trigonal CaMg2Sb2(0001) covered by hexagonal Sc5Si3(0001) | r2SCAN+rVV10 with HSE06 band edges (remark: this method failed a lab check: a barrier's change between two metals on one substrate) | φ_Bn 0.0695 eV | φ_Bp 1.10 eV
AlB2-type HfB2 (P6/mmm), partner: Cu(001), face: (0 0 1) | a learned potential, on a structure that it relaxed and DFT didn't | work of adhesion to Cu(001) from a machine-learning potential (structure relaxed with the potential, not with DFT) 3.86 J/m2
Er2IrRu (Fm-3m, #225) | DFT (r2SCAN) (remark: 4f moments left out) | magnetic moment 0.00 μB per atom
cubic CdF2(110)/cubic ZnS(110) junction | r2SCAN+rVV10 | ideal work of separation 1.18 J/m2 | d_min (film–substrate) 2.01 Å | dipole potential step across the interface -0.998 eV
cubic NaF(100) deposited on monoclinic La2SiO5(010) | r2SCAN+rVV10 with HSE06 band edges | valence band offset (NaF relative to La2SiO5) -2.50 eV | conduction band offset (NaF relative to La2SiO5) 0.0960 eV
Im-3m Cr(110) on Fm-3m SrS(100), fit 2 | r2SCAN+rVV10 | d_min (film–substrate) 2.51 Å | dipole potential step across the interface 2.92 eV
Ta(111)–HfSe2 monolayer interface | r2SCAN+rVV10 with HSE06 band edges (remark: this method failed a lab check: a barrier's change between two contacts, against spectra) | φ_Bn 0.259 eV | φ_Bp 0.877 eV
V5CoSi2 (P-4m2) | DFT (r2SCAN) | mass density 6.26 g/cm^3 | E_hull (compound itself excluded from the hull) 5 meV per atom | cohesive energy E_c 5.17 eV/atom | total DOS at the Fermi energy 0.74 per eV per atom
cubic ZnS(110)/orthorhombic GdAlO3(001) junction | r2SCAN+rVV10 | ideal work of separation 1.44 J/m2 | d_min (film–substrate) 2.00 Å | dipole potential step across the interface 0.926 eV
P-31m Ta2N(10-10) on P63mc ZnO(10-10) | r2SCAN+rVV10 | d_min (film–substrate) 1.98 Å | dipole potential step across the interface 0.0301 eV
trigonal HfS2(0001) deposited on monoclinic AlNbO4(20-1), fit 3 | r2SCAN+rVV10 with HSE06 band edges | valence band offset (HfS2 relative to AlNbO4) -0.0398 eV | conduction band offset (HfS2 relative to AlNbO4) -3.31 eV
Ta6CN2 (P-31m), partner: Mg(0001), face: (0 0 1) | r2SCAN+rVV10 | W_ad on Mg(0001) (r²SCAN+rVV10) 3.39 J/m2